Calculated properties

Task: estimate the r²SCAN ΔSCF on r²SCAN+rVV10 geometries result for a Hf atom (in C4H15HfN2O3Si; bonded to 3 O and N, and to 2 O of the surface) of the adsorbed product of the step Hf-O-H* + SiH(NMe2)3 → Hf-O-SiH(NMe2)2* + HNMe2 (earlier: HfCl4 binds at O-H and loses Cl as HCl, then H2O replaces the grafted group's Cl with OH, releasing HCl (three times)) on α-cristobalite SiO2(101) with 4.9 single silanols per nm² (coverage 0.61 per nm²) (remark: not checked against measurements; the product may have lower forms; less sure for a transition metal in a compound).
Answer: XPS chemical shift of Hf 4f7/2 vs. Hf bonded to 4 Cl in HfCl4(g) -1.70 eV, initial-state component of the Hf 4f7/2 binding energy shift with respect to Hf coordinated by 4 Cl atoms in gaseous HfCl4 -1.33 eV and screening contribution to the Hf 4f7/2 binding energy shift with respect to Hf bound to 4 Cl atoms in gaseous HfCl4 -0.37 eV

Q: What does HSE06 ΔSCF on r²SCAN+rVV10 geometries give for a Hf atom (in C6H17HfN2O; bonded to O and 2 N, and to 3 O of the surface) of the adsorbed product of the step O-Hf(NEtMe)3* + H2O → O-Hf(NEtMe)2(OH)* + HNEtMe (earlier: Hf(NEtMe)4 binds at O-H and loses NEtMe as HNEtMe) on hydroxylated α-Al2O3(0001), with 15.3 bridging OH per nm² (coverage 0.73 per nm²) (remark: not checked against measurements; the product may have lower forms; less sure for a transition metal in a compound)?
A: The Hf 4f7/2 binding energy minus that of Hf coordinated to 4 N in gas-phase TEMAHf is -0.64 eV.

Q: What does r²SCAN ΔSCF on r²SCAN+rVV10 geometries give for a surface Hf atom (bonded to 6 O, and to O of the adsorbate; 3.0 Å below the adsorbate-free surface's top heavy atom) beside intact adsorbed H2O2 on amorphous HfO2 with 6.7 OH per nm² (coverage 0.84 per nm²) (remark: its lab check passed, but had no case like this; one small patch, and a learned potential made the glass; less sure for a transition metal in a compound)?
A: The Hf 4f7/2 relative binding energy (substrate line set to zero) is 0.36 eV, the Hf 4f7/2 BE shift from the substrate line (initial-state part only) is 0.20 eV and the Hf 4f7/2 final-state shift vs. the substrate line is 0.16 eV.

Task: estimate the HSE06 ΔSCF on r²SCAN+rVV10 geometries result for a Hf atom (in Cl3Hf; bonded to 3 Cl, and to 2 Si of the surface) of reacted HfCl4 (split into Cl3Hf (on Si) and Cl (on Si)) on bare Si(111), with adatoms and rest atoms (2×2) (surface coverage 0.65 nm⁻²) (remark: not checked against measurements; the real surface's full reconstruction is left out; other products may be lower; less sure, as electrons probably drifted into a level that the hole pulls down; less sure for a transition metal in a compound).
Answer: XPS chemical shift of Hf 4f7/2 vs. Hf bonded to 4 Cl in HfCl4(g) -3.40 eV